Simulation summary

[DFT (r2SCAN)] ZrMoSi [Pmmn, No. 59]: interband ε2 (0.5 eV) = 65, interband ε2 (0.75 eV) = 42, interband ε2 (1 eV) = 32, interband ε2 (1.25 eV) = 30, interband ε2 (1.5 eV) = 30, interband ε2 (2 eV) = 23
[r2SCAN+rVV10] Ca₃SnI₂ [Immm, No. 71]: electron density of states mass = 0.44 m_e, effective density of conduction states at 300 K = 7.2e+18 per cm³, distance to the next conduction band = 0.64 eV, hole mass = 0.44 m_e, hole density of states mass = 0.67 m_e, effective density of valence states at 300 K = 1.4e+19 per cm³
[DFT (r2SCAN)] Ba₂Au₃Zn₄Sn [P4̄m2, No. 115]: electrons per atom (filled shells, Ba 5p) = 6.0, band centre from the Fermi level (filled shells, Ba 5p) = -13.78 eV, electrons per atom (filled shells, Au 5d) = 9.8, band centre from the Fermi level (filled shells, Au 5d) = -4.73 eV, electrons per atom (filled shells, Zn 3d) = 10, band centre from the Fermi level (filled shells, Zn 3d) = -7.51 eV
[DFT (r2SCAN)] Ti₂MoGe₂ [P4/mbm, No. 127]: elastic constant (C11) = 267 GPa, elastic constant (C12) = 189 GPa, elastic constant (C13) = 96.7 GPa, elastic constant (C33) = 245 GPa, elastic constant (C44) = 117 GPa, elastic constant (C66) = 108 GPa
[r2SCAN+rVV10 shifted to the HSE06 gap] C₈H₁₁N₄NaO₈ [P1̄, No. 2]: onset of direct absorption at 1 per μm = 4.00 eV, calculated onset above band gap = 0.10 eV, onset of direct absorption at 10 per μm = 4.96 eV, direct absorption at 589 nm = 0.00 per μm, efficiency of an ideal solar cell 0.5 μm thick by direct absorption = 0.0 %
[DFT (r2SCAN)] CaNi₄Ir₂ [I4/mmm, No. 139]: nearest neighbours (Ni–Ni) = 2.38 Å, nearest neighbours (Ir–Ir) = 2.53 Å, nearest neighbours (Ca–Ni) = 2.68 Å
[DFT (r2SCAN)] W₂Mo [P3̄m1, No. 164]: electrons per atom (filled shells, W 5d) = 4.9, band centre from the Fermi level (filled shells, W 5d) = -3.18 eV, electrons per atom (filled shells, Mo 4d) = 5.2, band centre from the Fermi level (filled shells, Mo 4d) = -3.17 eV
[DFT (r2SCAN)] Ag3Au4Zn2 [C2/m]: resistivity times mean free path along worst axis = 12.6 ×10⁻¹⁶ Ω m²